With PBEsol+DMFT at 600 K with no U on the anions, paramagnetic, at long wavelengths, we obtain for MnAlGeO5 (space group Pnnm) a long-wavelength refractive index from DMFT of 1.884.
Calculations on MgZr2O5 (space group Cmcm) with fully quasi-harmonic phonons in HSE06 (with r2SCAN's k-mesh correction) yield a full-QHA orientation-averaged linear expansion coefficient α_L at 300 K with the HSE06 hybrid functional of 6.3 10⁻⁶/K.